Simulation summary

Crystal  Symmetry  System  Theory  Result
ordered Sn0.3Ge0.4Si0.3  No. 8  +3% biaxial strain in the (11-20) plane, other dimensions held  PBEsol  energy relative to the unstrained cell 19.21 meV/atom; mean in-plane stress, positive in tension 3.838 GPa
CoNi3Si8  No. 47  +1.5% biaxial strain in the (001) plane, other dimensions held  PET-OMat-S (machine-learned potential)  energy relative to the unstrained cell 5.841 meV/atom; mean in-plane stress, positive in tension 4.683 GPa
GaNaO6Si2  No. 15  +1.5% uniaxial strain along [010]  PBE  energy relative to the unstrained cell 1.010 meV/atom; uniaxial stress, positive in tension 2.197 GPa
MnSn2  No. 140  +1% uniaxial strain along [100], other dimensions held  PET-OMat-S (machine-learned potential)  energy relative to the unstrained cell 0.909 meV/atom; uniaxial stress, positive in tension 1.425 GPa
CoFeGeSi  No. 4  +1.5% biaxial strain in the (001) plane, other dimensions held  PET-OMat-S (machine-learned potential)  energy relative to the unstrained cell 6.315 meV/atom; mean in-plane stress, positive in tension 5.508 GPa
Li2O4W  No. 227  +2.4% biaxial strain in the (001) plane  optB88-vdW  energy relative to the unstrained cell 3.823 meV/atom; mean in-plane stress, positive in tension 2.199 GPa
Ga5P3As2  R3m  -1.5% biaxial strain in the (0001) plane  PBE  energy relative to the unstrained cell 5.545 meV/atom; mean in-plane stress, positive in tension -2.648 GPa
AgAlCuPt  No. 47  +1.6% uniaxial strain along [010]  SevenNet-l3i5 (machine-learned potential)  energy relative to the unstrained cell 0.895 meV/atom; uniaxial stress, positive in tension 1.234 GPa
FeRuTe4  No. 10  +2% uniaxial strain along [010]  MACE-MPA-0 (machine-learned potential)  energy relative to the unstrained cell 4.254 meV/atom; uniaxial stress, positive in tension 3.066 GPa
wurtzite BeO  P63mc  +1.12% shear strain between [0001] and [11-20]  PBEsol  energy relative to the unstrained cell 0.365 meV/atom; shear stress 1.533 GPa
Ba2HfO9SrTi2  No. 65  +2% biaxial strain in the (001) plane  PBE  energy relative to the unstrained cell 9.956 meV/atom; mean in-plane stress, positive in tension 5.946 GPa
GaP  R-3m  +1% biaxial strain in the (11-20) plane  r2SCAN  energy relative to the unstrained cell 2.403 meV/atom; mean in-plane stress, positive in tension 1.863 GPa
GeSbScSe4  No. 119  -2.4% uniaxial strain along [001]  PET-OMat-S (machine-learned potential)  energy relative to the unstrained cell 5.889 meV/atom; uniaxial stress, positive in tension -3.238 GPa
Nb3Sn  No. 221  -1.5% biaxial strain in the (111) plane  SevenNet-l3i5 (machine-learned potential)  energy relative to the unstrained cell 2.595 meV/atom; mean in-plane stress, positive in tension -1.538 GPa
AuLiSb  No. 129  -3% biaxial strain in the (100) plane  MACE-MPA-0 (machine-learned potential)  energy relative to the unstrained cell 9.662 meV/atom; mean in-plane stress, positive in tension -2.441 GPa
O2Si  No. 19  +1.5% biaxial strain in the (100) plane, other dimensions held  non-SCC DFTB (tight binding)  energy relative to the unstrained cell 1.404 meV/atom; mean in-plane stress, positive in tension 1.093 GPa